Computed values

Within DFT (PBEsol), a Mg substitutional on Ag (next to 8 Ag, 2 Au and 2 Sn) in intermetallic AuAg₉InSn in Pm (substitution level 1/18) is found to have a substitution energy of -0.73 eV.

Within PET-OMat-S (machine-learned potential), a Ga substitutional on Al (site 2 of 2) in Al₂AsSb in P2 (substitution level 1/12) is found to have a substitution energy of 0.16 eV.

Mg substituting for Al in AlBN2 in P3m1 (1 in 9) was studied in DFT (PBE), where its substitution energy equals 3.47 eV.

Within DFT (PBEsol), Ga substituting for Pb in PbSnSTe in R3m (1 in 7) (remark: doubtful) is found to have a substitution energy of 0.43 eV.

Within r²SCAN+rVV10, a Ta substitutional on Nb in WNbS₃Te in P3m1 (substitution level 1/4) (remark: doubtful: it includes the strain energy of another functional's geometry) is found to have a substitution energy of 0.12 eV.

An As substitutional on Te in wurtzite BeTe (substitution level 1/18) was studied in RPBE (remark: doubtful: it includes the strain energy of another functional's geometry), where its substitution energy equals 1.21 eV.

A P substitutional on Se in Cd₂SSe in P4̄m2 (substitution level 1/8) was studied in DFT (LDA) (remark: doubtful: it includes the strain energy of another functional's geometry), where its substitution energy equals 2.07 eV.

Within SevenNet-l3i5 (machine-learned potential), a Se substitutional on S in pyrite-type CdS₂ (substitution level 1/16) is found to have a substitution energy of 0.03 eV.

Sb substituting for Zn in Cu2ZnSnS4 in I-42m (1 in 4) was studied in PET-OMAD-S+D3(BJ) (machine-learned potential), where its substitution energy equals 2.72 eV.

Hg substituting for Al in Li2VAlO4 in P2/m (1 in 4) was studied in DFT (PBE), where its substitution energy equals 7.55 eV.

Within DFT (PBEsol), a Hf substitutional on Zr in barium zirconium titanium oxide (Ba₂ZrTiO₆) in Fm3̄m (substitution level 1/4) (remark: doubtful) is found to have a substitution energy of -0.19 eV.

Within DFT (PBEsol), a Se substitutional on N (site 2 of 6) in scandium aluminum nitride (ScAlN₂) in P3m1 (substitution level 1/18) is found to have a substitution energy of 3.52 eV.